First-principles data

Crystal  Space group  Functional  Remark  Result
MgHg$_3$S$_2$Se$_2$  Fmm2  r2SCAN+D3(BJ)  -  electron band mass 0.07 m0
SrCuSF  P4/nmm  PET-OMAD-S (machine-learned potential)  without LO-TO splitting  highest-frequency Γ mode without LO–TO splitting 321 cm-1